crystal	case	method	remark	In 1s binding energy shift in the initial-state approximation, relative to the In mean in the pristine film [eV]	In 1s binding energy shift without final-state effects, relative to the same atom in the absence of the defect [eV]
In2O3 (amorphous)	In atom (bonded to 6 O; 2.62 Å from the defect) at interstitial H (charge +1; as a hydroxyl; nearest metals In at 2.6 Å, In at 2.6 Å, In at 2.9 Å, In at 3.0 Å and In at 3.2 Å)	DFT-r2SCAN	not checked against measurements; a learned potential made the glass; without the cell's charged background, about 0.2 eV higher per unit of positive charge; with the core hole its sign may differ	-0.13	0.06
amorphous InGaZnO4 (cooled at 3 K/ps)	In atom (bonded to 6 O; 3.56 Å from the defect) at an O vacancy holding one H (charge +1; as H on metal; the missing O was bonded to 1 In, 1 Ga and 2 Zn; nearest metals Ga at 1.9 Å, Zn at 2.1 Å, Zn at 2.5 Å, In at 2.6 Å and Ga at 3.5 Å)	DFT-r2SCAN	not checked against measurements; a learned potential made the glass; without the cell's charged background, about 0.2 eV higher per unit of positive charge; with the core hole its sign may differ	-0.45	-0.06
amorphous InGaZnO_x (In/Ga/Zn molar ratio 4/2/3)	In atom (bonded to 5 O; to 6 O without the defect; 2.34 Å from the defect) at an O vacancy (charge +2; the missing O was bonded to 2 In and 1 Ga; nearest metals In at 2.3 Å, In at 2.3 Å, Ga at 2.4 Å, Zn at 2.6 Å and Zn at 3.4 Å)	DFT-r2SCAN	not checked against measurements; a learned potential made the glass; without the cell's charged background, about 0.2 eV higher per unit of positive charge; with the core hole its sign may differ	0.03	0.26
amorphous InGaZnO_x (In/Ga/Zn molar ratio 1/1/4)	In atom (bonded to 6 O; 3.32 Å from the defect) at interstitial H (charge -1; as a hydroxyl; nearest metals Ga at 2.5 Å, In at 2.5 Å, In at 2.6 Å, In at 2.7 Å and Zn at 2.8 Å)	DFT-r2SCAN	not checked against measurements; a learned potential made the glass; it may ionize in a larger cell; metals trap two of the electrons, and in HSE06 such forms are almost never as stable as charge +1; includes a lasting rearrangement of the glass; without the cell's charged background, about 0.2 eV higher per unit of positive charge; with the core hole its sign may differ	0.07	0.05
amorphous indium zinc oxide with an atomic In:Zn ratio of 1:5	In atom (bonded to 5 O; 3.13 Å from the defect) at interstitial H (charge +1; as a hydroxyl; nearest metals Zn at 2.4 Å, Zn at 2.4 Å, Zn at 2.6 Å, Zn at 2.7 Å and Zn at 2.7 Å)	DFT-r2SCAN	not checked against measurements; a learned potential made the glass; without the cell's charged background, about 0.2 eV higher per unit of positive charge; with the core hole its sign may differ	0.21	0.07
amorphous indium zinc oxide with an atomic In:Zn ratio of 1:1	In atom (bonded to 6 O; 3.83 Å from the defect) at interstitial H (charge -1; as H on metal; nearest metals Zn at 1.6 Å, In at 1.9 Å, Zn at 2.4 Å, Zn at 2.7 Å and In at 2.8 Å)	DFT-r2SCAN	not checked against measurements; a learned potential made the glass; usually not the lowest form at this charge; without the cell's charged background, about 0.2 eV higher per unit of positive charge; with the core hole its sign may differ	-0.15	-0.11
amorphous indium zinc oxide with an atomic In:Zn ratio of 5:1	In atom (bonded to 6 O; to 5 O without the defect; 3.98 Å from the defect) at interstitial H (charge -1; as H on metal; nearest metals In at 1.9 Å, In at 1.9 Å, In at 2.1 Å, In at 3.0 Å and In at 3.2 Å)	DFT-r2SCAN	not checked against measurements; a learned potential made the glass; usually not the lowest form at this charge; without the cell's charged background, about 0.2 eV higher per unit of positive charge; with the core hole its sign may differ	0.07	-0.18
amorphous In-Ga oxide (In:Ga = 1:1)	In atom (bonded to 5 O and 1 H; to 5 O without the defect; 1.99 Å from the defect) at an O vacancy holding one H (charge +1; as H on metal; the missing O was bonded to 3 In; nearest metals In at 2.0 Å, In at 2.2 Å, In at 2.5 Å, Ga at 3.4 Å and In at 3.4 Å)	DFT-r2SCAN	not checked against measurements; a learned potential made the glass; without the cell's charged background, about 0.2 eV higher per unit of positive charge; with the core hole its sign may differ	0.45	0.54